Calculated properties

Compound; System; Theory; Remark; Result
Sc,Ta-codoped polar orthorhombic ZrO2 (Pca2₁) with 12.5% Sc and 12.5% Ta on the cation sites; stress-free, one quasi-random Zr24Sc4Ta4O64 cell; HSE06 on r²SCAN+rVV10 geometries; not checked against measurements; calculated band gap (counting any defect levels) 5.16 eV
free-standing (001) slab of monoclinic (P21/c) Hf0.5Zr0.5O2 with 4 cation layers; Hf and Zr in alternate planes, with 2 × (O replaced by 2 F) on each face per 27 Å² cell; r²SCAN+rVV10; not checked against measurements; "surface stress along the cell's 5.11 Å edge (positive if tensile) -1.01 N/m; surface stress perpendicular to the cell's 5.11 Å edge (positive if tensile) -0.17 N/m; magnitude of the shear surface stress along the cell's 5.11 Å edge 1.37 N/m"